Computed values

| formula | symmetry | method | result |
|---|---|---|---|
| molybdenum tungsten sulfide Mo3WS8 | Imm2 | PBE0 | computed largest spacing between adjacent energy levels near the Fermi level 1.896 eV; computed HOMO-LUMO energy gap ΔE_HL 1.896 eV |
| scandium tantalum niobium oxide Sc2TaNbO8 | Immm | PBEsol | length of lattice vector a 6.216 Å; b lattice parameter 6.646 Å; unit cell dimension c 6.835 Å; density ρ 5.784 g/cm3; mean NN distance 1.992 Å; minimum interatomic distance 1.946 Å |